With r2SCAN+D3(BJ), we obtain for the neutral V(Cs) defect in Cs2F6NaW (No. 225) (30 atoms per supercell) (remark: doubtful: the average over energy may be far from the value at the Fermi level itself, and can even change the other way) a density of states within about 0.4 eV of the Fermi level of 0.865 states/eV per atom. With r2SCAN+rVV10, we obtain for the neutral V(S) defect (site 1 of 6) in NbS3SeW (No. 156) (48 atoms per supercell) a density of states within about 0.4 eV of the Fermi level of 0.393 states/eV per atom. With DFT (LDA), we obtain for a neutral Al vacancy in Ti3Cu2Al (P4/mmm) (24-atom cell) a density of states within about 0.4 eV of the Fermi level of 1.234 states/eV per atom. Calculations on the neutral V(Pt) defect in GaNiPt2 (No. 123) (32 atoms per supercell) with HSE12 yield a density of states within about 0.4 eV of the Fermi level of 0.408 states/eV per atom. Calculations on Sc3AsS (P21/m) with hybrid DFT (HSE06) yield a density of states within about 0.4 eV of the Fermi level of 0.436 states/eV per atom. With r2SCAN+SOC, we obtain for C2Co4FeRuSc2 (No. 139) a density of states within about 0.4 eV of the Fermi level of 0.502 states/eV per atom, a largest spin moment on one atom of 1.854 μB and a largest orbital moment on one atom, in size of 0.050 μB. Calculations on Ca substituting for Ta (7-fold site) in Ta3B4 (Immm) (1 in 15) with hybrid DFT (HSE06) yield a density of states within about 0.4 eV of the Fermi level of 0.189 states/eV per atom. With hybrid DFT (HSE06), we obtain for the Sr(U) defect in B3ReU (No. 194) (substituted fraction x = 1/6) a density of states within about 0.4 eV of the Fermi level of 0.244 states/eV per atom. Calculations on the neutral In(Sb) defect (site 3 of 3) in AlAsIn3Sb3 (No. 156) (32 atoms per supercell) with hybrid DFT (HSE06) yield a density of states within about 0.4 eV of the Fermi level of 0.111 states/eV per atom. With hybrid DFT (HSE06), we obtain for the Lu(Y) defect in AlB2-type B2Y (No. 191) (substituted fraction x = 1/8) a density of states within about 0.4 eV of the Fermi level of 0.230 states/eV per atom. With DFT (LDA), we obtain for the Ge(C) defect (site 7 of 7) in C7Si6Ta (No. 160) (14.3% Ge-doped) a density of states within about 0.4 eV of the Fermi level of 0.224 states/eV per atom. With hybrid DFT (HSE06), we obtain for Al3CuGe2Mg3 (No. 157) a density of states within about 0.4 eV of the Fermi level of 0.224 states/eV per atom. Calculations on Sr3GaO (Pm-3m) with DFT-PBEsol yield a density of states within about 0.4 eV of the Fermi level of 0.703 states/eV per atom, a shear modulus (Hill average) of 22.40 GPa, a Young's modulus (Hill average) of 57.19 GPa, an elastic constant C11 of 60.99 GPa, an elastic constant C12 of 33.56 GPa and an elastic constant C44 of 31.11 GPa. Calculations on the Sn(In) defect in Ba2InSr (No. 123) (25% Sn-doped) with DFT (r2SCAN) yield a density of states within about 0.4 eV of the Fermi level of 1.022 states/eV per atom. With hybrid DFT (HSE06), we obtain for the Ge(Ir) defect in IrSn (No. 164) (substituted fraction x = 1/18) a density of states within about 0.4 eV of the Fermi level of 0.325 states/eV per atom. Calculations on the neutral Se(Mo) defect (next to 6 Se) in Mo2Se7Ta2Te (No. 6) (24 atoms per supercell) with MS-PBEl yield a density of states within about 0.4 eV of the Fermi level of 0.483 states/eV per atom.